First-principles data

an unsaturated bond on a Ga atom bonded to three N atoms, close to the interface of SiO₂ on the polar faces of GaN (0.7 Å into the GaN from interface 1, the Ga face, (0001), of GaN against SiO2, total charge 0, reaction: among the atoms of Ga-H + HF, a step that breaks Ga-O and F-H and forms Ga-F and H-H) was studied in RPBE (remark: one path at one site in one model; a more direct path may be much lower; the H2 is bound to the site; an end point may not be fully relaxed; the top is that of the reactants' approach, before the bond breaks; more than one step, with one saddle converged; not checked against measurements), where its energy of the transition state relative to the neutral passivated site alone and HF in the gas equals 0.61 eV.